| crystal | symmetry | system | functional | remark | photoluminescence linewidth at 0 K for recombination of a valence-band hole with the defect in charge state -2 [eV] |
|---|---|---|---|---|---|
| monoclinic hafnium oxide | P2_1/c, no. 14 | Tc on the Hf site, total magnetization (μB): 2 for q = -1, 1 for q = -2 | HSE06 | the host also self-traps holes; such values missed their lab check | 0.52 |